CaAu6Zn3 [P1] by r2SCAN meta-GGA → plasma energy ħω_p 4.58 eV, rms electron group velocity at E_F 6.31 ×10⁵ m/s, ρ_0λ product 16.9 ×10⁻¹⁶ Ω m², ħω_p,min 4.39 eV, Drude plasma energy (maximum over directions) 4.75 eV, product of bulk resistivity and mean free path (ρ_0λ) along the optimal axis 16.6 ×10⁻¹⁶ Ω m²
Ca5Pd4 intermetallic [Pnma] by r2SCAN meta-GGA → average volume per atom 24.2 Å³/atom
C2H3CuO2 [P21/m] by r2SCAN+rVV10 shifted to the HSE06 gap → threshold energy for direct absorption of 1 per micrometer 3.35 eV, computed onset energy in excess of the band gap E_g 0.58 eV, threshold energy for direct absorption of 10 per micrometer 3.82 eV, α_dir(589 nm) 0.00 per μm, photovoltaic efficiency limit of a 0.5 μm film from direct optical transitions 1.6 %
C18H18O6Zn [C2] by r2SCAN+rVV10 → conduction-band effective mass along b 2.0 m_e, conduction-band effective mass at 15° from the normal to the (001) plane 17 m_e
YNiGa3Al intermetallic [Cmcm] by r2SCAN meta-GGA → mean atoms-in-molecules (AIM) charge on Y 1.59 e, mean atoms-in-molecules (AIM) charge on Ni -1.24 e, mean atoms-in-molecules (AIM) charge on Ga -0.38 e, mean atoms-in-molecules (AIM) charge on Al 0.78 e
Nb4InC2O [P-6m2] by r2SCAN meta-GGA → 4d-projected electron count per Nb site in the occupied bands 3.7, Nb 4d-band center vs. E_F (occupied states) -3.44 eV, 5s-projected electron count per In site in the occupied bands 1.1, In 5s-band center vs. E_F (occupied states) -6.05 eV, 5p-projected electron count per In site in the occupied bands 2.1, In 5p-band center vs. E_F (occupied states) -3.31 eV
Y3NpPu2N6 [C2/m], 237Np Mössbauer spectrum by r2SCAN meta-GGA → Np isomer shift relative to NpAl2 -5 mm/s
Co2VSn intermetallic [Fm-3m] by r2SCAN meta-GGA → net spin moment 0.75 μB/atom [expt.: saturation moment per atom 0.302 μB (L2_1 Heusler)]